Computed values

With LDA, we obtain for WPt4 (I4/m, no. 87) (under biaxial strain of +2.4% in the (110) plane) an electronic density of states near the Fermi level (within about 0.2 eV) of 0.871 states/eV per atom.